Simulation summary

1. Pd2Cu2Sn (C2/m), (001) surface, 13.6 Å film: r2SCAN average nearest-neighbor distance 2.591 angstrom, z_max − z_min of the slab's atomic positions 12.12 angstrom, shortest interatomic distance d_min 2.539 angstrom
2. FeGe2 (I4/mcm), Ru substituting for Ge, 1 in 16: PBEsol mean density of states in a window of roughly ±0.4 eV centred on E_F 0.639 states/eV per atom, spin polarization P close to the Fermi level -22.09 %, total magnetic moment per cell 8.936 μB, largest atomic spin magnetic moment 1.309 μB
3. Ca3LaZn8 (P3), neutral vacancy on the Zn sublattice (site 3 of 4), 36-atom cell: LDA mean density of states in a window of roughly ±0.4 eV centred on E_F 0.525 states/eV per atom
4. Heusler TmPd2Sn(110) slab, 4.7 Å film: PBEsol (remark: doubtful) mean density of states in a window of roughly ±0.2 eV centred on E_F 2.925 states/eV per atom
5. Nb4Mo (I4/m): HSE12 mean density of states in a window of roughly ±0.2 eV centred on E_F 0.903 states/eV per atom
6. magnetite (ferrosoferric oxide), Re dopant on a Fe site (6-fold site), 16.7% Re: WC (remark: doubtful) mean density of states in a window of roughly ±0.4 eV centred on E_F 0.733 states/eV per atom, spin polarization P close to the Fermi level -83.84 %, total magnetic moment per cell 19 μB, largest atomic spin magnetic moment 3.316 μB
7. SrSbO2Cl (Cmcm), (100) surface, 11.3 Å film: HSE12 theoretical minimum vertical band gap 3.187 eV
8. ScSe (P63/mmc), S substituting for Se (site 1 of 2), 1 in 16: HSE06 substitutional energy -0.8 eV
9. Sr2FeTaO6(010) slab (P21/c), 5.6 Å film: HSE06 (remark: not the ground state) EA 1.8 eV
10. GaAl3PAs3 (Amm2), Cd dopant on an Al site (next to 4 As), 1 in 18: r2SCAN lattice constant a 3.988 angstrom, b-axis length 7.978 angstrom, lattice constant c 11.27 angstrom, ⟨d⟩ from the doped site to its 4 NNs 2.581 angstrom, change in cell volume per atom 0.821 %
11. Ti3Cu2Al (P4/mmm), Co dopant on a Cu site, 1 in 8: r2SCAN mean density of states in a window of roughly ±0.4 eV centred on E_F 0.828 states/eV per atom, spin polarization P close to the Fermi level 1.84 %, largest atomic spin magnetic moment 1.487 μB
12. SnSi2Ge3 (Pmm2), neutral Ge antisite on the Sn site (site 1 of 2), 24-atom cell, from the pure elements: SOGGA11 (remark: doubtful: it includes the strain energy of another functional's geometry) defect formation energy -0.2 eV
13. CaPbGeO4 (Fdd2): LDA average volume per atom 14 Å^3/atom
14. Cd2Zn4S3Se3 (Pm), neutral S vacancy (site 2 of 3), 24-atom cell, from the pure elements: optB88-vdW (remark: doubtful: it includes the strain energy of another functional's geometry) defect formation energy 3.1 eV
15. Cr2S3Se (P3m1), neutral Se antisite on the Cr site (next to 3 S and 3 Se), 24-atom cell: SCAN+rVV10 (remark: doubtful: the cells may be in different spin or electronic states, so their differences needn't come from the stated change) total magnetic moment per cell 12 μB
16. SnGeSeTe(010) slab (R3m), 10.4 Å film: HSE06 EA 4.1 eV